Calculated properties

## Ba4GaTaO8 (space group Cmmm, No. 65), S replacing O (next to 1 Ga and 1 Ta), 1/24 substitution
DFT-HSE06 results
computed largest eigenvalue gap in the neighborhood of the Fermi level: 4.406 eV
computed energy of the lowest unoccupied state relative to the highest occupied state: 4.406 eV

## GaB2P3 (space group Cm), As substituting for P (site 2 of 6), 1 in 12
DFT-HSE06 results
computed largest eigenvalue gap in the neighborhood of the Fermi level: 1.057 eV
computed energy of the lowest unoccupied state relative to the highest occupied state: 1.057 eV

## Ca4Mg3H14 (space group P31m, No. 157), neutral Mg-on-Ca antisite defect (site 2 of 2), simulation box of 63 atoms
DD-r2SCANH results
computed largest eigenvalue gap in the neighborhood of the Fermi level: 5.215 eV
computed energy of the lowest unoccupied state relative to the highest occupied state: 5.215 eV

## BaSrGeO4 (space group P21/m, No. 11), La replacing Ba, 25% La doping
DFT-r2SCAN results
remark: doubtful: the cells may differ in a second way, such as a distortion that only some of them made, so their differences needn't come from the stated change
computed largest eigenvalue gap in the neighborhood of the Fermi level: 4.226 eV

## InAl2B3N6 (space group Cm), neutral B interstitial, 36-atom cell
HSE12s results
computed largest eigenvalue gap in the neighborhood of the Fermi level: 1.196 eV
computed energy of the lowest unoccupied state relative to the highest occupied state: 0.206 eV
net μ_spin per cell: 0.994 μB
maximum spin magnetic moment on a single atom: 0.269 μB

## Rb2K2OBr2 (space group I4/mmm), neutral K interstitial, 35-atom cell
DFT-PBEsol results
computed largest eigenvalue gap in the neighborhood of the Fermi level: 0.805 eV
computed energy of the lowest unoccupied state relative to the highest occupied state: 0.000 eV

## WMoSe3Te (space group P-3m1, No. 164), I replacing Te, 1/8 substitution
HSE06+D3(BJ) results
remark: doubtful
computed largest eigenvalue gap in the neighborhood of the Fermi level: 0.214 eV

## wurtzite-stannite Cu2HgGeS4 (space group Pmn21, No. 31)
DFT-r2SCAN results
computed largest eigenvalue gap in the neighborhood of the Fermi level: 0.358 eV
computed energy of the lowest unoccupied state relative to the highest occupied state: 0.358 eV
measured: band gap = 1.6 eV (high-temperature orthorhombic)